First-principles data

crystal & space group & case & functional & length of the most stretched Ru–Ru bond at 0% shear strain [Å] & length of the most stretched Ru–Ru bond at 1.4% shear strain [Å] & length of the most stretched Ru–Ru bond at 3.5% shear strain [Å] & length of the most stretched Ru–Ru bond at 7% shear strain [Å] \\
\hline
Ru & P63/mmc, no. 194 & under (0001)[2-1-10] shear, all other stress components relaxed & r2SCAN meta-GGA & 2.641 & 2.657 & 2.683 & 2.731 \\